Calculations on an O atom (neighbours Zn at 1.95 Å (which has 4 O), In at 2.10 Å (5 O), In at 2.20 Å (6 O); H at 2.30 Å; 2.3 Å from the defect) at interstitial H (charge 0; as H on metal; nearest metals Zn at 1.8 Å, Zn at 2.0 Å, In at 2.3 Å, Ga at 2.7 Å and Ga at 3.1 Å) in amorphous InGaZnO4 (cooled at 270 K/ps) with r²SCAN (remark: a learned potential made the glass; this form is never the stable one in HSE06) yield an isotropic ¹⁷O hyperfine coupling of -41.0 MHz, a principal ¹⁷O hyperfine value (smallest in size) of -6.0 MHz, a principal ¹⁷O hyperfine value (middle in size) of -7.0 MHz and a principal ¹⁷O hyperfine value (largest in size) of -110 MHz.